Q: What does r2SCAN give for RhTe in P21/c?
A: The states at Fermi level with spin-orbit coupling is 0.47 per eV per atom.

Q: What does r2SCAN give for NaPb2RhO6 in R3?
A: The states at Fermi level with spin-orbit coupling is 0.21 per eV per atom.